First-principles data

compound; symmetry; case; theory; remark; formation enthalpy [eV/atom]; expt.
2H-SiC; P63mc; -; AM05; -; -0.26; SiC (β, cubic, F-43m): formation enthalpy -65.3 kJ/mol (298 K)
monoclinic LuScSi2O7; C2, No. 5; -; SevenNet-0+D3(BJ) (machine-learned potential); -; -3.33; -
rhombohedral Bi3SbTe6; R-3m, No. 166; -; MACE-MPA-0+D3(BJ) (machine-learned potential); -; -0.23; -
anatase-type ZrO2; -; -; PBE; -; -3.40; ZrO2 (phase not stated): formation enthalpy -1097 kJ/mol (298 K)
tetragonal Ca2SnPCl3; P4/mmm, No. 123; -; PET-OMat-S (machine-learned potential); -; -1.64; -
tetragonal ordered Ba0.5Ca0.5HfO3; I-42m, No. 121; -; r²SCAN+rVV10; doubtful: it includes the strain energy of another functional's geometry; -3.76; -
tetragonal Sn2AlTaO6; P4/mmm, No. 123; -; SevenNet-l3i5 (machine-learned potential); -; -2.13; -
CdBr2; -; sheet; SevenNet-l3i5 (machine-learned potential); -; -0.97; -
NbWMo2S8; Imm2; -; vdW-DF; -; -1.07; -
monoclinic MgAl4HfN6; Cm, No. 8; -; PBEsol; -; -1.46; -
hexagonal CaLiAs; P-62m, No. 189; -; revPBE; doubtful: it includes the strain energy of another functional's geometry; -1.03; -
trigonal VSnPtSe6; P3m1, No. 156; -; PBE; doubtful: it includes the strain energy of another functional's geometry; -0.40; -
rhombohedral LiInHf2O6; R3, No. 146; -; r2SCAN; doubtful: it includes the strain energy of another functional's geometry; -3.10; -
hexagonal ordered W0.5Mo0.5Se2; P-6m2, No. 187; -; LDA; -; -0.67; -
TaPtAl2; I4/mmm; -; PBEsol; -; -0.31; -
monoclinic Ag3Cu3Sn2; Pm, No. 6; -; PET-OMAD-S (machine-learned potential); -; 0.02; -
tetragonal Sr3HfMoO7; I4mm, No. 107; -; WC; doubtful: it includes the strain energy of another functional's geometry; -2.92; -
trigonal CdZn5SeTe5; P3m1, No. 156; -; PBEsol; -; -0.41; -
trigonal ordered GeSSe0.5Te0.5; P3m1, No. 156; -; LDA; doubtful: it includes the strain energy of another functional's geometry; -0.25; -
Au5FBr4; I4/mmm; -; PBE; -; 0.05; -
monoclinic Hf3SiO8; P2/m, No. 10; -; SevenNet-l3i5 (machine-learned potential); -; -3.21; -
RuPt2Ni2Si4; P3m1; -; RPBE; -; -0.25; -
Sb8Te3Se9; Pm; -; optB88-vdW; doubtful: it includes the strain energy of another functional's geometry; -0.17; -
AlIn3O6; R3; -; WC; doubtful: it includes the strain energy of another functional's geometry; -1.94; -
orthorhombic Mn2Fe5Ni; Amm2, No. 38; -; revPBE; doubtful: it includes the strain energy of another functional's geometry; 0.16; -
monoclinic Ag2SrSnS4; C2/m, No. 12; -; LDA; -; -0.83; -
KHgBr3; R-3c; -; PET-OMat-S (machine-learned potential); -; -1.07; KHgBr3 (phase not stated): formation enthalpy -550.2 kJ/mol
trigonal Sn3Si3CGe5; P3m1, No. 156; -; PET-OMat-S (machine-learned potential); -; 0.26; -
orthorhombic Mg2CdWTe6; Imm2, No. 44; -; LDA; doubtful: it includes the strain energy of another functional's geometry; -0.03; -
tetragonal MgCuO2; P4mm, No. 99; -; PBE+D3(BJ); -; -1.42; -
tetragonal ordered LiTa0.5Nb0.5O3; P4/m, No. 83; -; SevenNet-l3i5 (machine-learned potential); -; -2.50; -
orthorhombic VW2TaO8; Cmm2, No. 35; -; LAK; doubtful: it includes the strain energy of another functional's geometry; -2.48; -